Calculations on Mg2MoN2I (P-6m2) with revPBE yield an electronic density of states near the Fermi level (within about 0.2 eV) of 0.469 states/eV per atom.
With DFT-PBEsol, we obtain for a 2D sheet of HfVS4 (isotropic in-plane strain of +2%) an electronic density of states near the Fermi level (within about 0.2 eV) of 0.519 states/eV per atom, a near-E_F spin polarization of 94.79 %, a largest local spin magnetic moment μ_spin of 0.989 μ_B, a strain energy per atom of 6.724 meV/atom and an average in-plane stress σ_2D (+ tensile, − compressive) of 1.683 N/m.
With r2SCAN+rVV10, we obtain for FeCo2MnNi4 (P-4m2) an electronic density of states near the Fermi level (within about 0.2 eV) of 0.660 states/eV per atom, a near-E_F spin polarization of -56.79 % and a largest local spin magnetic moment μ_spin of 3.441 μ_B.
Calculations on BiFeO3 (R3m) (lattice fixed to that of BiRuO3) with DFT-PBE (remark: doubtful) yield an electronic density of states near the Fermi level (within about 0.2 eV) of 0.656 states/eV per atom and a near-E_F spin polarization of -58.35 %.